{"compound": "BaMnSe3", "space_group": "C2/c", "method": "r2SCAN+rVV10", "total magnetic moment per atom [Bohr magnetons per atom]": 0.0}
{"compound": "Ti2NiPdSn2", "space_group": "Pm", "method": "DFT (r2SCAN)", "electron effective mass at 16° from the normal to the bc plane [m_0]": 0.70, "electron effective mass along [010] [m_0]": 1.1, "conduction-band effective mass at 16° from the c axis [m_0]": 1.2}
{"compound": "CaMgSnAs2", "space_group": "Cmc21", "method": "r2SCAN+rVV10", "theoretical direct gap Eg^dir [eV]": 1.18, "theoretical Eg^SOC [eV]": 1.05}
{"compound": "BiCu2F6", "space_group": "C2/m", "method": "DFT (r2SCAN)", "46 component of the elastic stiffness tensor in Voigt notation [GPa]": 5.5}
{"compound": "AgAuTe2S2", "space_group": "P2/c", "method": "r2SCAN+rVV10", "N(EF) including spin-orbit coupling [per eV per atom]": 0.03}
{"compound": "Mg2MnTiN4", "space_group": "P2/m", "method": "DFT (r2SCAN)", "total magnetic moment per atom [Bohr magnetons per atom]": 0.0}
{"compound": "Ni3Pt4Al", "space_group": "I4/mmm", "method": "DFT (r2SCAN)", "interband part of Im ε(ω) at a photon energy of 3 eV": 14, "interband part of Im ε(ω) at a photon energy of 5 eV": 5.4}
{"compound": "Cs2GaP3O10", "space_group": "P21/c", "method": "DFT (r2SCAN)", "average Bader volume per Cs atom [Å³]": 37.4, "average Bader volume per Ga atom [Å³]": 6.8, "average Bader volume per P atom [Å³]": 2.9, "average Bader volume per O atom [Å³]": 16.6}
{"compound": "PtSbAs", "space_group": "P213", "method": "DFT (r2SCAN)", "electron effective mass m* [m_0]": 0.14}
{"compound": "AgBi2RhO6", "space_group": "R3", "method": "hybrid DFT (HSE06)", "theoretical band gap [eV]": 0.9}
{"compound": "La2NiIr3Sb4", "space_group": "P-4m2", "method": "DFT (r2SCAN)", "maximum ρλ over the transport axes [×10⁻¹⁶ Ω m²]": 32.7}
{"compound": "Ho2Ni2Al", "space_group": "Immm", "method": "DFT (r2SCAN)", "average volume per atom [A^3/atom]": 18}
{"compound": "Ba6P3Br2Cl", "space_group": "P-3m1", "method": "r2SCAN+rVV10", "electric field gradient Vzz at Br [×10²¹ V/m²]": -1.56, "Br-site field-gradient asymmetry parameter": 0.00, "magnitude of CQ(Br) [MHz]": 11.7, "frequency of the uppermost Br NQR line [MHz]": 5.83, "electric field gradient Vzz at Cl [×10²¹ V/m²]": -1.48, "Cl-site field-gradient asymmetry parameter": 0.00}
{"compound": "AgGa5Al6", "space_group": "C2/m", "method": "DFT (r2SCAN)", "interband part of Im ε(ω) at a photon energy of 0.5 eV": 247, "interband part of Im ε(ω) at a photon energy of 0.75 eV": 133, "interband part of Im ε(ω) at a photon energy of 1 eV": 86, "interband part of Im ε(ω) at a photon energy of 1.25 eV": 61, "interband part of Im ε(ω) at a photon energy of 1.5 eV": 44, "interband part of Im ε(ω) at a photon energy of 2 eV": 22}
{"compound": "TmCoGa5", "space_group": "P4/mmm", "method": "DFT (r2SCAN)", "plasma frequency ωp [eV]": 4.86, "root-mean-square Fermi velocity [×10⁵ m/s]": 7.65, "interconnect figure of merit ρλ [×10⁻¹⁶ Ω m²]": 16.4, "lowest free-carrier plasma energy [eV]": 3.73, "max. plasma freq. [eV]": 5.34, "ρλ product along the best axis [×10⁻¹⁶ Ω m²]": 13.7}
{"compound": "K2Al(CO3)(PO4)", "space_group": "P21/m", "method": "DFT (r2SCAN)", "E_hull [meV atom⁻¹]": 41, "E_coh [eV atom⁻¹]": 5.39, "calculated density [g/cm3]": 2.56}